Simulation summary

With DD-PBE0, we obtain for nitrogen substituting for oxygen in amorphous InGaZnO4 (at an O site originally bonded to Ga at 1.88 Å, Zn at 2.06 Å, Ga at 2.15 Å, In at 2.18 Å) (remark: a learned potential made the glass; not checked against measurements, and a related check on crystals missed; a single hole may be bound too weakly; one site in one model; may include the glass's own relaxation) a trap depth E_c − E_t (0/-) of 1.39 eV and a trap level E_t − E_v (0/-) of 1.91 eV.